Calculations on scandium trialuminide in Pm3̄m (L12, pulled along [211], free to relax laterally and in shear) with r²SCAN (remark: past the first instability in r2SCAN) yield a true stress at 17.5% elongation of 14.7 GPa, a true stress at 20% elongation of 15.4 GPa, a true stress at 22.5% elongation of 15.7 GPa, a true stress at 25% elongation of 15.5 GPa and a true stress at 27.5% elongation of 14.8 GPa.
With GGA-PBEsol, we obtain for silicon in P6₃/mmc (hexagonal-diamond structure, in tension along [2-1-10], other stresses relaxed) a true stress at 15% elongation of 16.3 GPa, a true stress at 17.5% elongation of 17.4 GPa, a true stress at 19.1% elongation of 17.8 GPa, a true stress at 20% elongation of 17.7 GPa, a true stress at 20.6% elongation of 17.5 GPa and a true stress at 20.9% elongation of 17.2 GPa.
With RPBE, we obtain for ordered Mn-for-Cu substitution (1 per 16 Cu sites) in copper in Fm3̄m (Cu₁₅Mn, no net charge, symmetry Im-3m, stretched along [110], other stresses zero) a true stress at 1% elongation of 1.11 GPa, a true stress at 2.5% elongation of 2.47 GPa, a true stress at 5% elongation of 3.86 GPa, a true stress at 6.2% elongation of 4.16 GPa, a true stress at 7.5% elongation of 4.19 GPa and a true stress at 8.8% elongation of 4.08 GPa.
With RPBE, we obtain for cadmium selenide in P6₃mc (hexagonal wurtzite, tensile loading parallel to [101̄0], cell otherwise free to deform) a true stress at 13.8% elongation of 4.75 GPa, a true stress at 14.4% elongation of 4.78 GPa, a true stress at 15% elongation of 4.75 GPa, a true stress at 15.6% elongation of 4.62 GPa, a true stress at 16.2% elongation of 4.19 GPa and a true stress at 17.5% elongation of 2.01 GPa.
With GGA-PBEsol, we obtain for magnesium aluminum oxide in Fd3̄m (spinel, uniaxial-stress tension along [100]) a true stress at 15% elongation of 21.9 GPa.
Calculations on BeTe in F-43m (in tension along [100], other stresses relaxed) with RPBE (remark: past the first instability in r2SCAN) yield a true stress at 30% elongation of 19.4 GPa, a true stress at 32.5% elongation of 20.3 GPa, a true stress at 35% elongation of 21.0 GPa, a true stress at 37.5% elongation of 21.6 GPa, a true stress at 40% elongation of 22.0 GPa and a true stress at 42.5% elongation of 22.2 GPa.
With GGA-PBEsol, we obtain for copper iodide in F4̄3m (tensile axis ∥ [110], all other σ_ij = 0) a true stress at 1% elongation of 0.45 GPa, a true stress at 2.5% elongation of 1.15 GPa, a true stress at 5% elongation of 2.25 GPa, a true stress at 7.5% elongation of 3.23 GPa, a true stress at 10% elongation of 4.08 GPa and a true stress at 12.5% elongation of 4.76 GPa.
With GGA-PBEsol, we obtain for IrO2 in P42/mnm (rutile-type structure, in tension along [110], other stresses relaxed) (remark: past the first instability in r2SCAN) a true stress at 15% elongation of 36.6 GPa, a true stress at 16.2% elongation of 35.9 GPa and a true stress at 17.5% elongation of 33.9 GPa.
Calculations on ruthenium metal in Fm3̄m (constant hydrostatic P = −2 GPa, tension ∥ [100], other σ_ij relaxed, σ and ε referenced to the state under P alone) with RPBE (remark: past the first instability in r2SCAN) yield a true stress at 22.5% elongation of 42.7 GPa, a true stress at 25% elongation of 42.4 GPa, a true stress at 27.5% elongation of 41.9 GPa and a true stress at 30% elongation of 41.3 GPa.
Calculations on BZO in Pm3̄m (cubic perovskite phase, loaded in tension along [111] under uniaxial-stress conditions) with RPBE (remark: past the first instability in r2SCAN) yield a true stress at 7.5% elongation of 13.7 GPa, a true stress at 10% elongation of 17.6 GPa, a true stress at 12.5% elongation of 21.2 GPa, a true stress at 15% elongation of 24.5 GPa, a true stress at 17.5% elongation of 27.6 GPa and a true stress at 20% elongation of 30.4 GPa.
With RPBE, we obtain for ruthenium monosilicide in Pm3̄m (tensile axis ∥ [211], all other σ_ij = 0) a true stress at 1% elongation of 2.06 GPa, a true stress at 2.5% elongation of 5.12 GPa and a true stress at 5% elongation of 9.65 GPa.
Calculations on PtAl2 in Fm-3m (fluorite-type structure, in uniaxial strain normal to (111), lateral lattice held) with GGA-PBEsol yield a true stress at 1.2% elongation of 2.36 GPa, a true stress at 3% elongation of 5.60 GPa, a true stress at 6% elongation of 10.4 GPa, a true stress at 9% elongation of 14.5 GPa, a true stress at 12% elongation of 17.6 GPa and a true stress at 15% elongation of 19.9 GPa.
With r²SCAN, we obtain for tantalum trialuminide in I4/mmm (D0₂₂ structure, uniaxial strain (not stress) normal to (100), lateral lattice constrained) a true stress at 1.2% elongation of 3.19 GPa, a true stress at 3% elongation of 7.63 GPa, a true stress at 6% elongation of 14.2 GPa, a true stress at 9% elongation of 19.7 GPa, a true stress at 12% elongation of 24.1 GPa and a true stress at 15% elongation of 27.5 GPa.
With GGA-PBEsol, we obtain for zirconium mononitride in Fm3̄m (tensile axis ∥ [221], all other σ_ij = 0) a true stress at 15% elongation of 42.2 GPa, a true stress at 17.5% elongation of 45.8 GPa, a true stress at 20% elongation of 48.2 GPa, a true stress at 22.5% elongation of 50.1 GPa, a true stress at 25% elongation of 51.5 GPa and a true stress at 27.5% elongation of 52.1 GPa.
With r²SCAN, we obtain for ordered Si-for-Ge substitution (1 per 16 Ge sites) in germanium in Fd3̄m (cell formula Ge₁₅Si, SG R3m, charge 0, tensile axis [111], other σ_ij = 0) a true stress at 15% elongation of 14.6 GPa, a true stress at 17.5% elongation of 15.0 GPa and a true stress at 20% elongation of 14.7 GPa.
With r²SCAN, we obtain for zirconium dioxide in P2₁/c (monoclinic baddeleyite phase, a < b < c, β = 99°, [100] tension, all other stress components relaxed) a true stress at 1% elongation of 2.21 GPa, a true stress at 2.5% elongation of 5.74 GPa, a true stress at 5% elongation of 11.7 GPa, a true stress at 7.5% elongation of 17.3 GPa, a true stress at 8.8% elongation of 19.9 GPa and a true stress at 10% elongation of 22.4 GPa.
With RPBE, we obtain for ordered B-for-Ga substitution (1 per 8 Ga sites) in gallium(III) nitride in P6₃mc (wurtzite, charge-neutral Ga₇BN₈ supercell, space group P3m1, uniaxial tension along [0001], other stress components relaxed) a true stress at 1% elongation of 3.34 GPa, a true stress at 2.5% elongation of 8.28 GPa, a true stress at 5% elongation of 15.7 GPa, a true stress at 6.2% elongation of 18.7 GPa, a true stress at 7.5% elongation of 21.2 GPa and a true stress at 8.1% elongation of 21.4 GPa.
With GGA-PBEsol, we obtain for iron in Im3̄m (tensile axis ∥ [110], all other σ_ij = 0) (remark: functionals differ widely for this metal; past the first instability in PBEsol) a true stress at 30% elongation of 38.0 GPa, a true stress at 32.5% elongation of 38.3 GPa, a true stress at 35% elongation of 38.2 GPa, a true stress at 37.5% elongation of 37.7 GPa and a true stress at 40% elongation of 37.0 GPa.
With r²SCAN, we obtain for silicon nitride in P31c (α-Si₃N₄-type, uniaxial tension along [0001], other stresses relaxed) a true stress at 1% elongation of 4.18 GPa, a true stress at 2.5% elongation of 10.2 GPa, a true stress at 5% elongation of 19.6 GPa, a true stress at 7.5% elongation of 28.1 GPa, a true stress at 10% elongation of 35.8 GPa and a true stress at 12.5% elongation of 42.6 GPa.
Calculations on equiatomic iron-cobalt in Pm3̄m (tensile axis ∥ [111], all other σ_ij = 0) with RPBE yield a true stress at 1% elongation of 2.91 GPa, a true stress at 2.5% elongation of 6.73 GPa, a true stress at 5% elongation of 11.9 GPa, a true stress at 7.5% elongation of 15.8 GPa, a true stress at 10% elongation of 18.7 GPa and a true stress at 12.5% elongation of 21.0 GPa.
Calculations on NbAl3 in I4/mmm (D022 structure, in tension along [001], other stresses relaxed) with GGA-PBEsol (remark: past the first instability in r2SCAN) yield a true stress at 17.5% elongation of 29.3 GPa, a true stress at 20% elongation of 30.6 GPa, a true stress at 22.5% elongation of 31.3 GPa, a true stress at 25% elongation of 31.5 GPa, a true stress at 27.5% elongation of 31.3 GPa and a true stress at 30% elongation of 30.8 GPa.
With RPBE, we obtain for hafnium disilicide in Cmcm (C49-type, c < a < b, uniaxial tensile stress along [001], other stress components zero) (remark: past the first instability in r2SCAN) a true stress at 25% elongation of 3.03 GPa.